Computed values

bixbyite In2O3 (Ia-3), Zr on In's site next to a vacancy of In, charge -1, spin 1/2, on the In site with 6 O at a mean 2.18 Å and the In site with 6 O at a mean 2.19 Å, about C1 symmetry, nucleus: In with 6 O at 2.14 to 2.20 Å, 4.51 Å from the atom with the most spin | DD-PBE0 on HSE06 geometries (remark: this charge is never the stable one; the isotropic part lacks core polarization) | indium-115 isotropic HFC constant -21.9 MHz | axial component of the ¹¹⁵In hyperfine tensor, (A∥ − a_iso)/2 1.16 MHz